Calculated properties

Calculations on an O atom (in Cl2HHfO2; bonded to H, O and Hf) of the adsorbed product of the step O-HfCl3* + H2O2 → O-HfCl2(OOH)* + HCl (earlier: HfCl4 binds at O-H and loses Cl as HCl) on α-cristobalite SiO2(101) with 4.9 Q³ silanols/nm² (coverage 0.61 per nm²) with r²SCAN on r²SCAN+rVV10 geometries (remark: the product may have lower forms; less sure, as electrons probably drifted into a level that the hole pulls down) yield a Bader atomic charge q(O) in the core-hole final state, hole charge counted of -0.50 e and an increase in the adsorbate's Bader electron population with the core hole (an overestimate of the charge transfer) of 0.20.
With r²SCAN on r²SCAN+rVV10 geometries, we obtain for an O atom (bonded to C and Si; accepting an H bond from O) of intact adsorbed Si(nPr)(OMe)3 on hydroxylated m-HfO2(-111) with terminal and bridging OH coverages of 2.3 and 2.3 nm⁻² (coverage 0.76 per nm²) an atoms-in-molecules (AIM) charge on O in the ground state of -1.38 e, a Bader atomic charge q(O) in the core-hole final state, hole charge counted of -0.79 e and an increase in the adsorbate's Bader electron population with the core hole (an overestimate of the charge transfer) of 0.17.
Calculations on a surface O atom (bonded to H and Al, and to Si of the adsorbate; donating 2 H bonds to O; 0.3 Å above the adsorbate-free surface's top heavy atom) beside intact adsorbed SiH2I2 on hydroxylated (0001) surface of α-Al2O3 with a bridging OH density of 15.3 nm⁻² (coverage 0.73 per nm²) with r²SCAN on r²SCAN+rVV10 geometries yield an atoms-in-molecules (AIM) charge on O in the ground state of -1.56 e and a Bader atomic charge q(O) in the core-hole final state, hole charge counted of -0.98 e.
Calculations on N on O's site next to Si on Ga's site in InGaZnO4 (space group P2/m) (Ga and Zn ordered in rows, charge +2, on the O site with 2 Ga at 1.90 Å and 2 Zn at 1.99 to 2.34 Å, atom: O with 1 N at 1.59 Å, 1 Si at 1.82 Å and 1 In at 2.24 Å, 1.6 Å from the defect) with DFT (r2SCAN) yield a QTAIM atomic charge of O in the ground state of -1.00 e and a change in O Bader charge relative to the perfect crystal of 0.30 e.